r2SCAN on r2SCAN+rVV10 geometries gives a free-standing (11-20) film of 6 cation layers cut from α (corundum, R-3c) Al2O3 (indexed on a 4.8 × 4.8 × 13.0 Å cell, with 5 H2O taken up on each face per 36 Å² cell) (remark: not checked against measurements) an energy with respect to the bulk α phase (corundum, R-3c) and gas-phase H2O at 0 K of -138.1 meV per cation.